Simulation summary

crystal & space group & system & theory & remark & result \\
\hline
Ni2SnZr & Fm-3m & r2SCAN-optimized geometry & r2SCAN meta-GGA & - & resistivity–mean free path product, constant-λ approximation 13.7 ×10⁻¹⁶ Ω m² \\
Sr5Al9 & R-3m & r2SCAN structure & DFT (PBEsol) & - & product of bulk resistivity and electron mean free path for current along a, with constant mean free path 18.2 ×10⁻¹⁶ Ω m²; ρ₀λ product along c (constant mean free path approximation) 66.4 ×10⁻¹⁶ Ω m²; product of bulk resistivity and electron mean free path ρ0λ (constant λ, conductivity averaged over directions) 24.0 ×10⁻¹⁶ Ω m² \\
SrAl2Ge2 & P-3m1 & r2SCAN structure & HSE06 hybrid DFT & its Fermi surface is small, so slight doping could change this greatly; it has a gap, or nearly one, in some functional, so may be no metal; it may really have a gap in this method & product of bulk resistivity and electron mean free path for current along a, with constant mean free path 555 ×10⁻¹⁶ Ω m²; ρ₀λ product along c (constant mean free path approximation) 1550 ×10⁻¹⁶ Ω m²; product of bulk resistivity and electron mean free path ρ0λ (constant λ, conductivity averaged over directions) 706 ×10⁻¹⁶ Ω m² \\
Nb & Im-3m & - & RPBE & not checked against measurements; the phonons aren't converged & resistivity–mean free path product, constant-λ approximation 4.02 ×10⁻¹⁶ Ω m² \\
alpha-ThSi2-type LaSi2 & - & r2SCAN-optimized geometry & DFT (PBEsol) & - & product of bulk resistivity and electron mean free path for current along a, with constant mean free path 13.4 ×10⁻¹⁶ Ω m²; ρ₀λ product along c (constant mean free path approximation) 14.8 ×10⁻¹⁶ Ω m²; product of bulk resistivity and electron mean free path ρ0λ (constant λ, conductivity averaged over directions) 13.9 ×10⁻¹⁶ Ω m² \\
BCoMo & Pnma & structure optimized with r2SCAN, axes chosen so that c > a > b & r2SCAN meta-GGA & - & product of bulk resistivity and electron mean free path for current along a, with constant mean free path 42.9 ×10⁻¹⁶ Ω m²; ρ₀λ product along b (constant mean free path approximation) 25.8 ×10⁻¹⁶ Ω m²; ρ₀λ product along c (constant mean free path approximation) 41.7 ×10⁻¹⁶ Ω m²; product of bulk resistivity and electron mean free path ρ0λ (constant λ, conductivity averaged over directions) 34.9 ×10⁻¹⁶ Ω m² \\
As2BaCu2 & I4/mmm & r2SCAN-optimized geometry & r2SCAN with spin–orbit coupling & - & product of bulk resistivity and electron mean free path for current along a, with constant mean free path 12.9 ×10⁻¹⁶ Ω m²; ρ₀λ product along c (constant mean free path approximation) 24.2 ×10⁻¹⁶ Ω m²; product of bulk resistivity and electron mean free path ρ0λ (constant λ, conductivity averaged over directions) 15.3 ×10⁻¹⁶ Ω m² \\
B2LuOs3 & P6/mmm & r2SCAN-optimized geometry & HSE06 hybrid DFT & - & product of bulk resistivity and electron mean free path for current along a, with constant mean free path 13.8 ×10⁻¹⁶ Ω m²; ρ₀λ product along c (constant mean free path approximation) 9.33 ×10⁻¹⁶ Ω m²; product of bulk resistivity and electron mean free path ρ0λ (constant λ, conductivity averaged over directions) 11.9 ×10⁻¹⁶ Ω m² \\
delta-Ni2Al3 & P-3m1 & - & HSE06 hybrid DFT & not checked against measurements & product of bulk resistivity and electron mean free path for current along a, with constant mean free path 11.8 ×10⁻¹⁶ Ω m²; ρ₀λ product along c (constant mean free path approximation) 18.9 ×10⁻¹⁶ Ω m²; directionally averaged resistivity–mean free path product, constant-λ approximation 13.5 ×10⁻¹⁶ Ω m² \\
beta-CuSe & - & r2SCAN-relaxed structure, a < b < c & r2SCAN meta-GGA & - & product of bulk resistivity and electron mean free path for current along a, with constant mean free path 16.3 ×10⁻¹⁶ Ω m²; ρ₀λ product along b (constant mean free path approximation) 18.5 ×10⁻¹⁶ Ω m²; ρ₀λ product along c (constant mean free path approximation) 127 ×10⁻¹⁶ Ω m²; product of bulk resistivity and electron mean free path ρ0λ (constant λ, conductivity averaged over directions) 24.3 ×10⁻¹⁶ Ω m² \\
Ca6Cu2Sn7 & C2/m & r2SCAN-relaxed structure, b < c < a & r2SCAN meta-GGA & - & product of bulk resistivity and electron mean free path ρ0λ (constant λ, conductivity averaged over directions) 29.6 ×10⁻¹⁶ Ω m² \\
Ca2CdPd2 & Immm & r2SCAN-relaxed structure, a < b < c & r2SCAN with spin–orbit coupling & - & product of bulk resistivity and electron mean free path for current along a, with constant mean free path 10.7 ×10⁻¹⁶ Ω m²; ρ₀λ product along b (constant mean free path approximation) 15.2 ×10⁻¹⁶ Ω m²; ρ₀λ product along c (constant mean free path approximation) 18.9 ×10⁻¹⁶ Ω m²; product of bulk resistivity and electron mean free path ρ0λ (constant λ, conductivity averaged over directions) 14.1 ×10⁻¹⁶ Ω m² \\
MoNTa & P4/nmm & - & r2SCAN meta-GGA & not checked against measurements; the lattice has imaginary phonons at 295 K in one or more functionals & product of bulk resistivity and electron mean free path for current along a, with constant mean free path 9.29 ×10⁻¹⁶ Ω m²; ρ₀λ product along c (constant mean free path approximation) 81.1 ×10⁻¹⁶ Ω m²; directionally averaged resistivity–mean free path product, constant-λ approximation 13.2 ×10⁻¹⁶ Ω m² \\
Zr5ZnSn3 & P63/mcm & r2SCAN structure & r2SCAN with spin–orbit coupling & - & product of bulk resistivity and electron mean free path for current along a, with constant mean free path 40.7 ×10⁻¹⁶ Ω m²; ρ₀λ product along c (constant mean free path approximation) 11.4 ×10⁻¹⁶ Ω m²; product of bulk resistivity and electron mean free path ρ0λ (constant λ, conductivity averaged over directions) 21.9 ×10⁻¹⁶ Ω m² \\
BaPd & Cmcm & at the r2SCAN equilibrium geometry, lattice constants ordered a < c < b & r2SCAN meta-GGA & - & product of bulk resistivity and electron mean free path for current along a, with constant mean free path 130 ×10⁻¹⁶ Ω m²; ρ₀λ product along b (constant mean free path approximation) 120 ×10⁻¹⁶ Ω m²; ρ₀λ product along c (constant mean free path approximation) 62.4 ×10⁻¹⁶ Ω m²; product of bulk resistivity and electron mean free path ρ0λ (constant λ, conductivity averaged over directions) 93.5 ×10⁻¹⁶ Ω m² \\
Cu2GaSr & R-3m & r2SCAN-optimized geometry & DFT (PBEsol) & - & product of bulk resistivity and electron mean free path for current along a, with constant mean free path 9.19 ×10⁻¹⁶ Ω m²; ρ₀λ product along c (constant mean free path approximation) 34.4 ×10⁻¹⁶ Ω m²; product of bulk resistivity and electron mean free path ρ0λ (constant λ, conductivity averaged over directions) 12.2 ×10⁻¹⁶ Ω m² \\
SrHg2 & Imma & r2SCAN structure, axes a < b < c & r2SCAN with spin–orbit coupling & - & product of bulk resistivity and electron mean free path for current along a, with constant mean free path 20.2 ×10⁻¹⁶ Ω m²; ρ₀λ product along b (constant mean free path approximation) 18.3 ×10⁻¹⁶ Ω m²; ρ₀λ product along c (constant mean free path approximation) 22.2 ×10⁻¹⁶ Ω m²; product of bulk resistivity and electron mean free path ρ0λ (constant λ, conductivity averaged over directions) 20.1 ×10⁻¹⁶ Ω m² \\
LaNi & Cmcm & at the r2SCAN equilibrium geometry, lattice constants ordered a < c < b & r2SCAN with spin–orbit coupling & - & product of bulk resistivity and electron mean free path for current along a, with constant mean free path 11.4 ×10⁻¹⁶ Ω m²; ρ₀λ product along b (constant mean free path approximation) 20.6 ×10⁻¹⁶ Ω m²; ρ₀λ product along c (constant mean free path approximation) 8.88 ×10⁻¹⁶ Ω m²; product of bulk resistivity and electron mean free path ρ0λ (constant λ, conductivity averaged over directions) 12.1 ×10⁻¹⁶ Ω m² \\
MgIn & P4/mmm & r2SCAN structure & DFT (PBEsol) & - & product of bulk resistivity and electron mean free path for current along a, with constant mean free path 7.46 ×10⁻¹⁶ Ω m²; ρ₀λ product along c (constant mean free path approximation) 8.53 ×10⁻¹⁶ Ω m²; product of bulk resistivity and electron mean free path ρ0λ (constant λ, conductivity averaged over directions) 7.78 ×10⁻¹⁶ Ω m² \\
YB12 & Fm-3m & r2SCAN structure & LAK & - & resistivity–mean free path product, constant-λ approximation 18.7 ×10⁻¹⁶ Ω m² \\
Au6Ga3Sr2 & R-3c & r2SCAN-optimized geometry & LAK & - & product of bulk resistivity and electron mean free path for current along a, with constant mean free path 26.5 ×10⁻¹⁶ Ω m²; ρ₀λ product along c (constant mean free path approximation) 35.2 ×10⁻¹⁶ Ω m²; product of bulk resistivity and electron mean free path ρ0λ (constant λ, conductivity averaged over directions) 28.9 ×10⁻¹⁶ Ω m² \\
L12 Rh3Ti & - & - & TASK & not checked against measurements & resistivity–mean free path product, constant-λ approximation 6.93 ×10⁻¹⁶ Ω m² \\
monoclinic CoGe & C2/m & r2SCAN-relaxed structure, b < c < a & DFT (PBEsol) & - & product of bulk resistivity and electron mean free path ρ0λ (constant λ, conductivity averaged over directions) 11.9 ×10⁻¹⁶ Ω m² \\
rock-salt NZr & - & - & TASK & not checked against measurements & resistivity–mean free path product, constant-λ approximation 6.69 ×10⁻¹⁶ Ω m² \\
L12 LaSn3 & Pm-3m & r2SCAN-optimized geometry & r2SCAN with spin–orbit coupling & - & resistivity–mean free path product, constant-λ approximation 10.2 ×10⁻¹⁶ Ω m² \\
LaNi5P3 & Cmcm & r2SCAN structure, axes a < c < b & r2SCAN meta-GGA & - & product of bulk resistivity and electron mean free path for current along a, with constant mean free path 14.5 ×10⁻¹⁶ Ω m²; ρ₀λ product along b (constant mean free path approximation) 21.2 ×10⁻¹⁶ Ω m²; ρ₀λ product along c (constant mean free path approximation) 19.5 ×10⁻¹⁶ Ω m²; product of bulk resistivity and electron mean free path ρ0λ (constant λ, conductivity averaged over directions) 17.9 ×10⁻¹⁶ Ω m² \\
BIrLi & Fddd & r2SCAN-relaxed structure, a < b < c & HSE06 hybrid DFT & - & product of bulk resistivity and electron mean free path for current along a, with constant mean free path 63.7 ×10⁻¹⁶ Ω m²; ρ₀λ product along b (constant mean free path approximation) 48.9 ×10⁻¹⁶ Ω m²; ρ₀λ product along c (constant mean free path approximation) 97.3 ×10⁻¹⁶ Ω m²; product of bulk resistivity and electron mean free path ρ0λ (constant λ, conductivity averaged over directions) 64.6 ×10⁻¹⁶ Ω m² \\
GaLuPd & Pnma & structure optimized with r2SCAN, axes chosen so that c > a > b & r2SCAN with spin–orbit coupling & - & product of bulk resistivity and electron mean free path for current along a, with constant mean free path 11.1 ×10⁻¹⁶ Ω m²; ρ₀λ product along b (constant mean free path approximation) 12.4 ×10⁻¹⁶ Ω m²; ρ₀λ product along c (constant mean free path approximation) 23.6 ×10⁻¹⁶ Ω m²; product of bulk resistivity and electron mean free path ρ0λ (constant λ, conductivity averaged over directions) 14.1 ×10⁻¹⁶ Ω m² \\
Li4Ba3Sb4 & Immm & r2SCAN structure, axes a < b < c & LAK & without dispersion, so weakly bound layers or chains may lie too far apart; its Fermi surface is small, so slight doping could change this greatly; it has a gap, or nearly one, in some functional, so may be no metal & product of bulk resistivity and electron mean free path for current along a, with constant mean free path 1140 ×10⁻¹⁶ Ω m²; ρ₀λ product along b (constant mean free path approximation) 568 ×10⁻¹⁶ Ω m²; ρ₀λ product along c (constant mean free path approximation) 12900 ×10⁻¹⁶ Ω m²; product of bulk resistivity and electron mean free path ρ0λ (constant λ, conductivity averaged over directions) 1100 ×10⁻¹⁶ Ω m² \\
In3MgSr & I-4m2 & r2SCAN-optimized geometry & HSE06 hybrid DFT & - & product of bulk resistivity and electron mean free path for current along a, with constant mean free path 20.4 ×10⁻¹⁶ Ω m²; ρ₀λ product along c (constant mean free path approximation) 49.3 ×10⁻¹⁶ Ω m²; product of bulk resistivity and electron mean free path ρ0λ (constant λ, conductivity averaged over directions) 25.3 ×10⁻¹⁶ Ω m² \\
Pd5B2 & C2/c & r2SCAN structure, axes b < c < a & HSE06 hybrid DFT & - & product of bulk resistivity and electron mean free path ρ0λ (constant λ, conductivity averaged over directions) 15.2 ×10⁻¹⁶ Ω m² \\
La5PPb3 & P63/mcm & r2SCAN-optimized geometry & HSE06 hybrid DFT & its Fermi surface is small, so slight doping could change this greatly; this method found a gap on its coarse mesh, which may be false & product of bulk resistivity and electron mean free path for current along a, with constant mean free path 379 ×10⁻¹⁶ Ω m²; ρ₀λ product along c (constant mean free path approximation) 308 ×10⁻¹⁶ Ω m²; product of bulk resistivity and electron mean free path ρ0λ (constant λ, conductivity averaged over directions) 352 ×10⁻¹⁶ Ω m² \\